Computed values

Rh [Fm-3m], triangular Rh_10 island on the (111) face, enclosed by square-microfacet (A) steps, one atom high on bulk lattice sites, without reconstruction, 6×6 slab supercell by DFT (PBEsol) -> lowering of its energy by relaxation 0.52 eV, mean bond length within the island 2.598 Å, mean height above the clean terrace 2.08 Å